Bi(HSeO₃)(SeO₃) (space group Cc) by r²SCAN+rVV10 and r²SCAN → elastic stiffness C46 1.0 GPa
Zn₂GeSiAs₄ (space group I4̄) by DFT (r2SCAN) → elastic stiffness C11 116 GPa, elastic stiffness C12 50.7 GPa, elastic stiffness C13 53.2 GPa, elastic stiffness C33 114 GPa, elastic stiffness C44 60.0 GPa, elastic stiffness C66 58.2 GPa
Ga3AlSe4 (space group P63mc) by r²SCAN+rVV10 and r²SCAN → elastic stiffness C11 103 GPa, elastic stiffness C12 27.8 GPa, elastic stiffness C13 9.9 GPa, elastic stiffness C33 33.1 GPa, elastic stiffness C44 8.9 GPa
Ba₅In₄Te₄S₇ (space group Imm2) by r²SCAN+rVV10 and r²SCAN → elastic stiffness C44 9.2 GPa, elastic stiffness C55 18.9 GPa, elastic stiffness C66 24.4 GPa
wurtzite-derived Mg₂SbN₃ by DFT (r2SCAN) → elastic stiffness C44 68.3 GPa, elastic stiffness C55 66.0 GPa, elastic stiffness C66 63.1 GPa
SeS (space group P2₁2₁2₁) by r²SCAN+rVV10 and r²SCAN → elastic stiffness C44 10.9 GPa, elastic stiffness C55 9.7 GPa, elastic stiffness C66 7.3 GPa
MnAlSi (space group I4mm) by DFT (r2SCAN) → elastic stiffness C11 344 GPa, elastic stiffness C12 111 GPa, elastic stiffness C13 121 GPa, elastic stiffness C33 310 GPa, elastic stiffness C44 209 GPa, elastic stiffness C66 171 GPa
InGa₂Sb₃ (space group Cc) by r²SCAN+rVV10 and r²SCAN → elastic stiffness C44 26.7 GPa, elastic stiffness C55 26.3 GPa, elastic stiffness C66 32.4 GPa, elastic stiffness C15 8.5 GPa, elastic stiffness C25 -8.2 GPa, elastic stiffness C35 0.1 GPa
Zr₂TiPd₄Sb₄ (space group I4̄2m) by DFT (r2SCAN) → elastic stiffness C11 159 GPa, elastic stiffness C12 91.1 GPa, elastic stiffness C13 88.8 GPa, elastic stiffness C33 164 GPa, elastic stiffness C44 49.6 GPa, elastic stiffness C66 57.1 GPa
CuZnGaSe3 (space group Cm) by DFT (r2SCAN) → elastic stiffness C46 -8.9 GPa
AgZn₂AlS₄ (space group I4̄2m) by DFT (r2SCAN) → elastic stiffness C11 99.6 GPa, elastic stiffness C12 63.2 GPa, elastic stiffness C13 64.6 GPa, elastic stiffness C33 97.2 GPa, elastic stiffness C44 38.4 GPa, elastic stiffness C66 40.4 GPa
PKU-5 (Al4B6O15) by DFT (r2SCAN) → elastic stiffness C11 165 GPa, elastic stiffness C12 49.2 GPa, elastic stiffness C13 69.1 GPa, elastic stiffness C33 406 GPa, elastic stiffness C44 96.1 GPa, elastic stiffness C14 -14.8 GPa